Simulation summary

Q: What does r²SCAN give for Sc4Au5Zn (space group P4/mmm)?
A: The absorptive part of the interband relative permittivity at 0.5 eV is 104, the absorptive part of the interband relative permittivity at 0.75 eV is 35, the absorptive part of the interband relative permittivity at 1 eV is 18, the absorptive part of the interband relative permittivity at 1.25 eV is 14, the absorptive part of the interband relative permittivity at 1.5 eV is 12 and the absorptive part of the interband relative permittivity at 2 eV is 11.

Task: estimate the r²SCAN result for Sn<sub>2</sub>V (space group Fddd, orthorhombic).
Answer: absorptive part of the interband relative permittivity at 0.5 eV 62, absorptive part of the interband relative permittivity at 0.75 eV 40, absorptive part of the interband relative permittivity at 1 eV 32, absorptive part of the interband relative permittivity at 1.25 eV 29, absorptive part of the interband relative permittivity at 1.5 eV 29 and absorptive part of the interband relative permittivity at 2 eV 26

Task: estimate the r²SCAN result for BaPd<sub>2</sub>Sr<sub>2</sub> (space group P4/mbm, tetragonal).
Answer: absorptive part of the interband relative permittivity at 0.5 eV 39, absorptive part of the interband relative permittivity at 0.75 eV 29, absorptive part of the interband relative permittivity at 1 eV 28, absorptive part of the interband relative permittivity at 1.25 eV 25, absorptive part of the interband relative permittivity at 1.5 eV 19 and absorptive part of the interband relative permittivity at 2 eV 15

Q: What does r²SCAN give for La<sub>3</sub>N<sub>4</sub>Th (space group Cmmm, orthorhombic)?
A: The absorptive part of the interband relative permittivity at 3 eV is 3.1 and the absorptive part of the interband relative permittivity at 5 eV is 5.6.

Q: What does r²SCAN give for L12 ScAl3 (space group Pm-3m)?
A: The absorptive part of the interband relative permittivity at 0.5 eV is 2.8, the absorptive part of the interband relative permittivity at 0.75 eV is 8.3, the absorptive part of the interband relative permittivity at 1 eV is 14, the absorptive part of the interband relative permittivity at 1.25 eV is 16, the absorptive part of the interband relative permittivity at 1.5 eV is 17 and the absorptive part of the interband relative permittivity at 2 eV is 35.

Task: estimate the r²SCAN result for La3Ni3Si7 (space group Amm2).
Answer: absorptive part of the interband relative permittivity at 0.5 eV 72, absorptive part of the interband relative permittivity at 0.75 eV 39, absorptive part of the interband relative permittivity at 1 eV 34, absorptive part of the interband relative permittivity at 1.25 eV 33, absorptive part of the interband relative permittivity at 1.5 eV 29 and absorptive part of the interband relative permittivity at 2 eV 20

Q: What does r²SCAN give for AuZn<sub>8</sub> (space group I4/mmm, tetragonal)?
A: The absorptive part of the interband relative permittivity at 0.5 eV is 187, the absorptive part of the interband relative permittivity at 0.75 eV is 102, the absorptive part of the interband relative permittivity at 1 eV is 63, the absorptive part of the interband relative permittivity at 1.25 eV is 35, the absorptive part of the interband relative permittivity at 1.5 eV is 21 and the absorptive part of the interband relative permittivity at 2 eV is 10.

Task: estimate the r²SCAN result for Al<sub>2</sub>CNiZr<sub>3</sub> (space group Fd-3m, cubic).
Answer: absorptive part of the interband relative permittivity at 0.5 eV 42, absorptive part of the interband relative permittivity at 0.75 eV 48, absorptive part of the interband relative permittivity at 1 eV 37, absorptive part of the interband relative permittivity at 1.25 eV 33, absorptive part of the interband relative permittivity at 1.5 eV 33 and absorptive part of the interband relative permittivity at 2 eV 19

Task: estimate the r²SCAN result for Au<sub>5</sub>GeIn (space group P4/mmm, tetragonal).
Answer: absorptive part of the interband relative permittivity at 0.5 eV 56, absorptive part of the interband relative permittivity at 0.75 eV 31, absorptive part of the interband relative permittivity at 1 eV 21, absorptive part of the interband relative permittivity at 1.25 eV 19, absorptive part of the interband relative permittivity at 1.5 eV 22 and absorptive part of the interband relative permittivity at 2 eV 14

Q: What does r²SCAN give for AgCuLa (space group C2/m, monoclinic)?
A: The absorptive part of the interband relative permittivity at 0.5 eV is 79, the absorptive part of the interband relative permittivity at 0.75 eV is 56, the absorptive part of the interband relative permittivity at 1 eV is 40, the absorptive part of the interband relative permittivity at 1.25 eV is 27, the absorptive part of the interband relative permittivity at 1.5 eV is 19 and the absorptive part of the interband relative permittivity at 2 eV is 12.

Task: estimate the r²SCAN result for AlPt<sub>5</sub>Sc (space group P4/mmm, tetragonal).
Answer: absorptive part of the interband relative permittivity at 0.5 eV 22, absorptive part of the interband relative permittivity at 0.75 eV 35, absorptive part of the interband relative permittivity at 1 eV 28, absorptive part of the interband relative permittivity at 1.25 eV 19, absorptive part of the interband relative permittivity at 1.5 eV 27 and absorptive part of the interband relative permittivity at 2 eV 25

Task: estimate the r²SCAN result for AuCu<sub>6</sub>Pd (space group P4/mmm, tetragonal).
Answer: absorptive part of the interband relative permittivity at 0.5 eV 69, absorptive part of the interband relative permittivity at 0.75 eV 91, absorptive part of the interband relative permittivity at 1 eV 34, absorptive part of the interband relative permittivity at 1.25 eV 18, absorptive part of the interband relative permittivity at 1.5 eV 16 and absorptive part of the interband relative permittivity at 2 eV 12

Q: What does r²SCAN give for Cu5Si (space group P-62m)?
A: The absorptive part of the interband relative permittivity at 0.5 eV is 37, the absorptive part of the interband relative permittivity at 0.75 eV is 46, the absorptive part of the interband relative permittivity at 1 eV is 45, the absorptive part of the interband relative permittivity at 1.25 eV is 24, the absorptive part of the interband relative permittivity at 1.5 eV is 12 and the absorptive part of the interband relative permittivity at 2 eV is 11.

Q: What does r²SCAN give for Ni<sub>3</sub>RuSi<sub>4</sub>Y<sub>2</sub> (space group P-4m2, tetragonal)?
A: The absorptive part of the interband relative permittivity at 3 eV is 12 and the absorptive part of the interband relative permittivity at 5 eV is 7.9.

Task: estimate the r²SCAN result for Li<sub>2</sub>PaPt<sub>2</sub> (space group R-3m, rhombohedral).
Answer: absorptive part of the interband relative permittivity at 0.5 eV 50, absorptive part of the interband relative permittivity at 0.75 eV 29, absorptive part of the interband relative permittivity at 1 eV 27, absorptive part of the interband relative permittivity at 1.25 eV 29, absorptive part of the interband relative permittivity at 1.5 eV 22 and absorptive part of the interband relative permittivity at 2 eV 16

Q: What does r²SCAN give for Cu2PtSi (space group Immm)?
A: The absorptive part of the interband relative permittivity at 3 eV is 11 and the absorptive part of the interband relative permittivity at 5 eV is 8.0.